Computed values

compound & symmetry & functional & N(E$_F$) [per eV per atom] \\
\hline
Y$_4$PtAl & F$\bar{4}$3m & r2SCAN & 0.92 \\
La$_4$SnTe$_2$Se & P2/m & r2SCAN+rVV10 & 0.45 \\
Sc$_4$Ru$_2$CuZn & R$\bar{3}$m & r2SCAN & 0.58 \\
GaAlSn & F$\bar{4}$3m & r2SCAN & 0.12 \\